Computed values

When neutral antisite rhodium on the copper sublattice (Rh_Cu) (site 3 of 3) in rhombohedral Rh3Cu5 [R-3m, rhombohedral] (32-atom simulation cell, Cu-rich chemical potentials) is calculated with r2SCAN meta-GGA, the defect formation enthalpy ΔH_f is 0.23 eV. We ran DFT (PBEsol) on a mercury-for-zinc substitution (Hg_Zn) in tetragonal Rh4NiZnIn2 [P4/mmm, tetragonal] (1 out of 4) and found that its DOS within ~0.4 eV of E_F is 0.747 states/eV per atom, its electron spin polarization in an energy window around E_F is -35.60 %, its M_tot per cell is 7.461 μ_B and its largest atomic spin magnetic moment is 0.889 μ_B. We ran r2SCAN meta-GGA on orthorhombic Ra2AuO3 [Immm, orthorhombic] and found that its DOS within ~0.2 eV of E_F is 0.072 states/eV per atom. We ran r2SCAN meta-GGA on monoclinic TaTiP2 [Pc, monoclinic] and found that its cell volume per atom is 15.7 Å³ per atom. We ran r2SCAN meta-GGA on the cubic Mn2FeAs (110) surface [F-43m, cubic] (4.0-Å-thick slab) and found that its DOS within ~0.2 eV of E_F is 0.689 states/eV per atom, its electron spin polarization in an energy window around E_F is -12.84 % and its largest atomic spin magnetic moment is 3.946 μ_B. We ran HSE06 hybrid DFT on monoclinic YLuSb2O8 [C2, monoclinic] and found that its Sb–neighbour distance averaged over the 6 closest atoms is 2.013 Å. We ran BEEF-vdW on monoclinic ordered InGaSe2.5Te0.5 [Cm, monoclinic] (remark: doubtful: the gap is so narrow that the bands may be inverted) and found that its conduction-band effective mass is 0.10 m₀. When an indium-for-zinc substitution (In_Zn) in spinel Sc2ZnO4 (1 out of 4) is calculated with HSE06 hybrid DFT, the theoretical maximum bandgap in the neighbourhood of the Fermi energy is 3.648 eV and the theoretical HOMO-LUMO gap is 0.000 eV. When Au substituting for Pt in Pt4Cu3Al [C2/m] (1 in 16) is calculated with optPBE-vdW, the DOS within ~0.4 eV of E_F is 0.400 states/eV per atom. We ran HSE06 hybrid DFT on orthorhombic CaMg5ZnCu [Imm2, orthorhombic] and found that its E_f is -0.07 eV atom⁻¹. When an yttrium-for-calcium substitution (Y_Ca) in hexagonal CaPd2Ga3 [P6/mmm, hexagonal] (1 out of 6) is calculated with r2SCAN meta-GGA, the DOS within ~0.4 eV of E_F is 0.403 states/eV per atom. We ran r2SCAN meta-GGA on cubic KLaTa2O6 [Fm-3m, cubic] and found that its E_f is -3.05 eV atom⁻¹.